Simulation summary

We ran PET-MAD-S 1.6 (machine-learned potential) on rhombohedral tantalum tungsten molybdenum nitride TaWMoN3 (R3) (remark: without LO-TO splitting) and found that its highest-frequency Γ mode without LO–TO splitting is 504 cm^-1.

We ran PBE+D3(BJ) on rhombohedral lead titanium bromide PbTiBr6 (R3) and found that its bulk modulus B_0 is 13 GPa.

When orthorhombic InGa3N3Sb (Pmm2) (+1.6% strain applied along the [100] axis) is calculated with MACE-MPA-0 (machine-learned potential), the cell volume per atom is 16.1 Å^3/atom.

We ran DFT-PBE on trigonal hafnium tin oxide Hf2SnO6 (P-3m1) (remark: doubtful: it includes the strain energy of another functional's geometry) and found that its formation energy from the elements is -2.71 eV per atom.

We ran HSE06@PBE on an isolated sheet of BiSb3Se4Te2 (biaxial strain ε_∥ = +1.6%) and found that its calculated minimum direct energy gap is 1.483 eV.

We ran BLYP on tetragonal Mg2TeS (P-4m2) and found that its min. optical phonon freq. at Γ (imag. as negative) is 97.66 cm^-1.

We ran DFT-PBE on Ba2BiTaO6 (Fm-3m) and found that its directionally averaged hole effective mass (harmonic mean) is 0.352 m₀.

We ran LAK on trigonal PtBi2 (P31m) and found that its electronic density of states near the Fermi level (within about 0.4 eV) is 0.377 states/eV per atom.

When monoclinic NbW3S7Se (Pm) ((001) biaxial strain, ε = -1%) is calculated with PBE+D3(BJ), the cell volume per atom is 17.6 Å^3/atom.

We ran vdW-DF-cx on MgZnO2 (Pm) (+2% biaxial strain in the (010) plane) and found that its directionally averaged hole effective mass (harmonic mean) is 0.890 m₀.

When monoclinic PbCdS2O6 (Pm) ((001) biaxial strain, ε = +1.5%) is calculated with DFT-PBEsol, the maximum first-shell bond length around oxygen is 1.557 Å and the strain component in the direction normal to (001) is -1.064 %.

We ran PET-OMAD-S (machine-learned potential) on tetragonal cesium silver lead bromide CsAgPb2Br6 (P4/mmm) and found that its cell volume per atom is 38.7 Å^3/atom.